Simulation summary

crystal & symmetry & case & method & result \\
\hline
Sr3Ga3Ge2SbO14 & No. 150 & - & hybrid DFT (HSE06) & calculated direct gap Eg,dir 5.158 eV \\
Mg2Zn3Te5 & Imm2 & - & DFT (r2SCAN) & calculated direct gap Eg,dir 2.147 eV \\
KSnSb & No. 160 & - & HSE12s & calculated direct gap Eg,dir 0.787 eV \\
MgAl2O4 spinel & Fd-3m & - & RS-DDH & calculated direct gap Eg,dir 8.801 eV \\
BeCdHgSe3 & No. 156 & on the lattice of BeCdHgS3 & HSE03 & calculated direct gap Eg,dir 1.339 eV \\
Al3PAs2 & No. 119 & +0.8% biaxial strain in the (110) plane & hybrid DFT (HSE06) & calculated direct gap Eg,dir 2.522 eV; strain energy per atom 1.081 meV per atom; average in-plane stress (tensile positive) 0.989 GPa \\
Pb3Zn2S2Se3 & No. 160 & on the lattice of Pb3Sn2S2Se3 & DFT-PBEsol & calculated direct gap Eg,dir 0.676 eV \\
ordered AlP0.4As0.6 & No. 119 & - & DFT-PBEsol & calculated direct gap Eg,dir 1.424 eV \\
AlTlSb2 & No. 122 & - & HSE03 & calculated direct gap Eg,dir 0.201 eV \\
thortveitite-type indium disilicate & - & - & DFT-PBEsol & calculated direct gap Eg,dir 2.871 eV \\
ordered Ba0.5Ca0.5S & No. 166 & - & LDA (VWN) & calculated direct gap Eg,dir 2.376 eV \\
ordered Ge0.5Si0.5O2 & No. 65 & +1.6% biaxial strain in the (010) plane & GLLB-SC & calculated direct gap Eg,dir 5.080 eV \\
YAlN2 & No. 156 & -1.5% biaxial strain in the (10-10) plane & vdW-DF-cx & calculated direct gap Eg,dir 2.400 eV \\
In4P3As & P-43m & on the lattice of In4P3Sb & hybrid DFT (HSE06) & calculated direct gap Eg,dir 0.811 eV \\
ordered YSc0.5Al0.5N2 & No. 47 & - & M06-SX & calculated direct gap Eg,dir 1.739 eV \\
SrBe2P2 & No. 164 & - & DSH & calculated direct gap Eg,dir 1.909 eV \\